Computed values

NaAlHfO₄ (Pnma, orthorhombic) by hybrid DFT (HSE06) -> ΔEf -3.0 eV/atom
FrPaS3 (Pm-3m) by hybrid DFT (HSE06) -> theoretical electronic band gap 2.1 eV
Ca₄BiI₅ (C2/m, monoclinic) by r2SCAN+rVV10 -> mass density 4.35 g/cm3, energy above the lowest-energy combination of other phases 6 meV atom⁻¹, cohesive energy Ec 3.53 eV/atom
LaBP₂ (I4̄2d, tetragonal) by HSE06+D3 -> ΔEf -0.8 eV/atom
Ti₂Hg₄N (P3̄m1, trigonal) by DFT (r2SCAN) -> mass density 12.17 g/cm3, cohesive energy Ec 2.89 eV/atom, electronic DOS g(EF) 0.44 per eV per atom
A15 Mo3Si (Pm-3n) by DFT (r2SCAN) -> magnetic moment per atom 0.0 Bohr magnetons per atom
NbFeGe₂ (Pbam, orthorhombic) by DFT (r2SCAN) -> V/N 15 Å³/atom
La₄Ni₁₃ (R3̄m, rhombohedral) by a learned potential, on slabs that it relaxed and DFT didn't -> weighted surface energy ⟨γ⟩ from the Wulff construction (slabs optimised with an ML potential, not with DFT) 1.27 J/m², percentage area of the dominant form in the equilibrium habit, from slabs optimised with a machine-learned interatomic potential and not DFT 44 %, flatness of the Wulff polyhedron based on surface slabs relaxed only with a machine-learned force field 2.06, elongation of the equilibrium crystal shape from slabs relaxed with a machine-learned potential rather than DFT 1, equilibrium morphology sphericity (slabs optimised by ML potential, not by DFT) 0.86
Bi₂BeV₂O₉ (Cmc2₁, orthorhombic) by r2SCAN+rVV10 -> magnetic moment per atom 0.0 Bohr magnetons per atom
YCuS₂ (Pnma, orthorhombic) by hybrid DFT (HSE06) -> theoretical electronic band gap 2.6 eV
Ba₃Ca₃CuSb₂ (P6̄2m, hexagonal) by DFT (r2SCAN) -> bulk modulus B 29 GPa
Rb2Na (P63/mmc), (20-23) surface by r2SCAN+rVV10 -> work function 2.2 eV
FeRu₂Bi (Fm3̄m, cubic) by DFT (r2SCAN) -> mass density 12.27 g/cm3, energy above the lowest-energy combination of other phases 298 meV atom⁻¹, cohesive energy Ec 4.59 eV/atom, electronic DOS g(EF) 0.46 per eV per atom
Mg3Al2N4 (C2/c) by hybrid DFT (HSE06) -> theoretical direct band gap 4.13 eV, mass density 3.14 g/cm3, energy above the lowest-energy combination of other phases 96 meV atom⁻¹ [experiment: Mg3Al2N4 (hexagonal): density 3.05 g/cm³]
Rb2NaGdH6 (Fm-3m) by hybrid DFT (HSE06) -> theoretical direct band gap 3.86 eV, theoretical SOC-corrected band gap 3.48 eV
Sc31As10S30 (P-1) by r2SCAN+rVV10 -> ΔEf -2.0 eV/atom
Sc₂TiO₅ (P2₁/c, monoclinic), (120) surface plane by DFT (r2SCAN) -> surface energy σ 1.2 J/m²
Ba₄Sr₃IClF₁₂ (P6̄, hexagonal) by DD-r2SCANH with spin-orbit coupling -> theoretical electronic band gap 8.1 eV
KBa23Co7O36(NO4) (C2) by r2SCAN+U -> largest site-resolved magnetic moment 2.95 Bohr magnetons, volume magnetization μ0M 0.05 T, energetic preference for ferromagnetism over the lowest-lying alternative ordering -2 meV per magnetic atom
MnSnSi₂O₆ (C2/c, monoclinic), (100) surface plane by r2SCAN+U -> surface energy σ 0.4 J/m²
FeAl₂VO₆ (R3, rhombohedral) by hybrid DFT (HSE06) -> V/N 9 Å³/atom
AlAsO4 (P2/c) by DFT (r2SCAN) -> bulk modulus B 247 GPa [experiment: AlAsO4 (trigonal, P3121): bulk modulus 36 GPa]
AgIn₈Ga₇Al₁₆O₄₈ (P2, monoclinic), spin-restricted by hybrid DFT (HSE06) -> ΔEf -2.3 eV/atom
PbO2 (Pbca) by DFT (r2SCAN) -> modulus of rigidity 53 GPa, elastic modulus 140 GPa